Computed values

1. triclinic hafnium zirconium niobium sulfide (Hf2ZrNb2S10) (space group P1), neutral Hf-on-Nb antisite (site 1 of 2), 30-atom cell, chemical potentials of the pure elements: r2SCAN (remark: doubtful: it includes the strain energy of another functional's geometry) formation energy -1.72 eV
2. rhombohedral In2CTe (space group R3m), neutral In-site vacancy (3-fold site), 28-atom supercell, -1% in-plane biaxial strain, (0001)-oriented in the ordered crystal's frame, pure-element reservoirs: PBE+D3(BJ) (remark: doubtful: it includes the strain energy of another functional's geometry) formation energy 3.55 eV
3. monoclinic tungsten molybdenum silicide (WMoSi4) (space group P2_1/m), neutral W-site vacancy, 24-atom cell, chemical potentials of the pure elements: LDA (remark: doubtful: it includes the strain energy of another functional's geometry) formation energy 3.50 eV
4. rhombohedral Y2GeI2 (space group R-3m), neutral Ge-site vacancy, 35-atom cell, chemical potentials of the pure elements: PBE+D3(BJ) (remark: doubtful) formation energy 2.51 eV
5. A15 GaMo3, neutral Ga-site vacancy, 32-atom host supercell, Ga-rich regime: PBE formation energy 3.33 eV
6. monoclinic hafnium zirconium nitride (HfZr4N5) (space group C2/m), neutral Zr-site vacancy (site 1 of 2), 30-atom cell, chemical potentials of the pure elements: PET-MAD-S 1.6 (machine-learned potential) formation energy 2.42 eV
7. orthorhombic TiTaAl6 intermetallic (space group Cmmm), neutral Ti-on-Ta antisite, 32-atom cell, chemical potentials of the pure elements: rSCAN (remark: doubtful: it includes the strain energy of another functional's geometry) formation energy -0.25 eV
8. half-Heusler PtTiGe, neutral Pt-site vacancy, 24-atom cell, chemical potentials of the pure elements: LAK (remark: doubtful: it includes the strain energy of another functional's geometry) formation energy 3.71 eV
9. orthorhombic zirconium tin sulfide (ZrSnS4) (space group Imma), neutral H interstitial, 24-atom cell, chemical potentials of the pure elements: PBE (remark: doubtful: it includes the strain energy of another functional's geometry) formation energy -0.11 eV
10. VNiSi (space group F-43m), neutral V vacancy, 24-atom cell, from the pure elements: PBEsol formation energy 0.33 eV
11. monoclinic Bi4Se3Te3 (space group Cm), neutral Se-on-Bi antisite (site 1 of 4), 30-atom cell, chemical potentials of the pure elements: PET-OMat-S+D3(BJ) (machine-learned potential) formation energy 1.86 eV
12. rhombohedral lithium silicide (Li2Si) (space group R-3m), neutral Si-site vacancy, 24-atom host supercell, Si-rich regime: SevenNet-l3i5 (machine-learned potential) formation energy 0.84 eV
13. In3Ga3PAs5 (space group Pmm2), neutral In vacancy (next to 2 As and 2 P), 24-atom cell, from the pure elements: r2SCAN (remark: doubtful) formation energy 3.84 eV
14. orthorhombic Ti3Al5 intermetallic (space group Pmmm), neutral Al-site vacancy (site 3 of 4), 32-atom host supercell, Al-rich regime: MACE-MPA-0 (machine-learned potential) formation energy 1.64 eV
15. antifluorite Rb2Te, neutral Rb-site vacancy, 24-atom host supercell, Te-rich regime: PBEsol formation energy 1.20 eV
16. wurtzite AlAs (space group P6_3mc), neutral Al self-interstitial, 48-atom host supercell, As-rich regime: r2SCAN+D3(BJ) (remark: doubtful: it includes the strain energy of another functional's geometry) formation energy 5.00 eV
17. TaNbN2 (space group P-6m2), neutral B interstitial, 36-atom cell, from the pure elements: MACE-MPA-0 (machine-learned potential) formation energy 3.16 eV
18. MnCoNi6 (space group P4/mmm), neutral Ni vacancy (next to 4 Co and 8 Ni), 32-atom cell, from the pure elements: MACE-MPA-0 (machine-learned potential) formation energy 1.82 eV
19. monoclinic AlInBN3 (space group Cm), neutral In-on-Al antisite (site 1 of 2), 36-atom cell, chemical potentials of the pure elements: PBEsol formation energy 3.70 eV
20. trigonal GeSi3 (space group P3m1), neutral Ge-site vacancy (site 3 of 4), 48-atom host supercell, Si-rich regime: r2SCAN formation energy 3.31 eV
21. tetragonal rhenium technetium oxide (ReTcO6) (space group P4/mmm), neutral Re-on-Tc antisite, 32-atom cell, chemical potentials of the pure elements: PBE formation energy -1.61 eV
22. tetragonal PbLi2GeS4 (space group I-42m), neutral Li-site vacancy, 32-atom cell, chemical potentials of the pure elements: PBEsol formation energy 3.31 eV
23. rhombohedral barium strontium titanium oxide (BaSrTi2O6) (space group R3m), neutral Ti-site vacancy (site 1 of 2), 30-atom cell, chemical potentials of the pure elements: SevenNet-l3i5+D3(BJ) (machine-learned potential) formation energy 14.23 eV
24. orthorhombic SiC (space group Amm2), neutral C-site vacancy (next to 2 C), Si-rich, biaxial ε_∥ = +3% in (001) (ordered-cell indices), 32 atoms per supercell: PW91 (remark: doubtful: it includes the strain energy of another functional's geometry) formation energy 1.87 eV
25. Na3As (space group P63/mmc), neutral H interstitial, 24-atom cell, Na-rich: SevenNet-0 (machine-learned potential) formation energy 0.09 eV
26. triclinic Al5PAs3Sb (space group P1), neutral Al-site vacancy (next to 1 As, 1 P and 2 Sb), 30-atom cell, chemical potentials of the pure elements: rev-vdW-DF2 (remark: doubtful: it includes the strain energy of another functional's geometry) formation energy 2.61 eV
27. rhombohedral magnesium cadmium zinc sulfide (Mg2CdZnS4) (space group R3m), neutral Mg-on-Zn antisite, 32-atom cell, chemical potentials of the pure elements: r2SCAN+rVV10 (remark: doubtful: it includes the strain energy of another functional's geometry) formation energy -1.47 eV
28. Pt, neutral H interstitial, 27-atom cell, chemical potentials of the pure elements: PBEsol (remark: doubtful) formation energy 0.48 eV
29. tetragonal NbTiCN (space group I-4m2), neutral N-site vacancy (next to 2 Nb and 4 Ti), 32-atom cell, chemical potentials of the pure elements: PBE+D2 (remark: doubtful: it includes the strain energy of another functional's geometry) formation energy 2.46 eV
30. InAl2As2P (space group P3m1), neutral P-on-As antisite (next to 4 Al), 54-atom cell, from the pure elements: PBEsol formation energy -0.20 eV
31. orthorhombic niobium tungsten molybdenum sulfide (NbW2MoS8) (space group Pmm2), neutral S-site vacancy (site 4 of 4), 24-atom cell, chemical potentials of the pure elements: r2SCAN+rVV10 (remark: doubtful: it includes the strain energy of another functional's geometry) formation energy 3.60 eV
32. tetragonal cobalt hafnium silicide (Co2HfSi2) (space group I4/mmm), neutral Hf-site vacancy, 25-atom supercell, -1.5% in-plane biaxial strain, (001)-oriented in the ordered crystal's frame, pure-element reservoirs: PBEsol (remark: doubtful: it includes the strain energy of another functional's geometry) formation energy 4.40 eV